Computed values

| Crystal | Symmetry | Case | Method | Remark | Conduction band minimum below the vacuum level [eV] |
|---|---|---|---|---|---|
| K3OBr | P4/mbm | (101) surface, 10.6 Å film | DFT-PBEsol | - | 1.02 |
| Ba<sub>2</sub>YO<sub>3</sub>F | P4/nmm | (100) facet, 4.3 Å thick | DFT-r2SCAN | - | 0.79 |
| LuPO4 | I41/a | (001) surface, 5.5 Å film | DFT-r2SCAN | - | 2.15 |
| InSbSe | Pm | 2D slab, 4 monolayers | HISS | doubtful | 3.52 |
| Mg<sub>2</sub>CdTe<sub>3</sub> | Cc | (010) facet, 13.7 Å thick | DFT-PBEsol | - | 3.71 |
| 2H-tungsten ditelluride | - | 2D slab, layer count 1 | DFT (LDA) | - | 3.90 |
| LaZnPO | P4/nmm | (100) facet, 6.0 Å thick | DFT-PBEsol | - | 3.22 |
| VSe<sub>2</sub>H | R3m | 2D slab, 2 monolayers | vdW-DF3-opt1 | - | 4.64 |
| Fr2SnI4 | - | (100) film, about 9 Å thick (on the ordered crystal's own axes), with Br for the outermost I | DFT-PBEsol | - | 3.28 |
| Sr2SnS3 | C2/c | (001) surface, 4.0 Å film | DFT-r2SCAN | - | 2.81 |
| Ga<sub>2</sub>SSe<sub>2</sub> | Cm | (010) facet, 9.4 Å thick | HSE12s | - | 3.55 |
| GeI2 | R-3m | sheet, 2 layers | rVV10 | - | 4.01 |
| CrAsTe | P213 | (001) surface, 12.5 Å film | DFT-PBEsol | - | 4.57 |
| YBiO<sub>4</sub> | C2/c | (010) facet, 16.6 Å thick | DFT-r2SCAN | - | 6.09 |
| Ag<sub>2</sub>HgGeS<sub>2</sub>Se<sub>2</sub> | Fmm2 | (110) facet, 14.4 Å thick | DFT-r2SCAN | - | 5.37 |
| CdInSbSe | R3m | (11-20) facet, 9.0 Å thick | HSEsol | - | 3.83 |
| GaAl<sub>4</sub>P<sub>4</sub>As | Imm2 | (100) facet, 7.8 Å thick | DFT (LDA) | - | 4.47 |
| orthorhombic BaCu<sub>2</sub>Se<sub>2</sub> | - | (001) facet, 21.3 Å thick | DFT-PBEsol | - | 2.30 |
| Ga<sub>3</sub>AlN<sub>2</sub>P<sub>2</sub> | R3m | (11-20) facet, 3.5 Å thick | r²SCAN+SOC | - | 3.18 |
| tetragonal BeAg2SnSe4 | I-4, tetragonal | (100) surface plane, 8.8 Å film | r²SCAN+rVV10 | - | 3.94 |
| Cu2ZnO3 | Pmmn | (100) surface, 7.8 Å film | DFT-r2SCAN | - | 4.58 |
| RbPbTlBr<sub>6</sub> | P312 | (11-20) facet, 11.3 Å thick | mBEEF | - | 5.28 |
| Ge3SeTe2 | P3m1 | (11-20) surface, 4.1 Å film | DFT (LDA) | - | 4.29 |
| CaAg<sub>2</sub>S<sub>2</sub> | P-3m1 | (11-20) facet, 10.3 Å thick | DFT (LDA) | - | 4.07 |
| HgZnSe<sub>2</sub> | Cm | (010) facet, 4.1 Å thick | DFT-PBEsol | - | 3.92 |
| In<sub>2</sub>SiS<sub>3</sub> | P-1 | 2D slab, 2 monolayers | DFT-HSE06 | - | 2.69 |
| Mg2AuGaSe4 | I-42m | (100) surface, 8.9 Å film | DFT-r2SCAN | - | 4.57 |
| Y<sub>2</sub>SSeH<sub>2</sub> | P-3m1 | (11-20) facet, 5.6 Å thick | DFT-HSE06 | - | 2.76 |
| SbS<sub>2</sub> | C2/m | 2D slab, 2 monolayers | TM | - | 3.48 |
| In<sub>6</sub>N<sub>3</sub>PAs<sub>2</sub> | P31m | (10-10) facet, 5.8 Å thick | DFT-HSE06 | - | 4.43 |
| bismuth sulfobromide (BiSBr) | P2<sub>1</sub>/m | 2D slab, 5 monolayers | DFT (LDA) | - | 5.59 |
| CdSbO2Cl | P21/m | (010) surface, 8.0 Å film | DFT-PBEsol | - | 3.61 |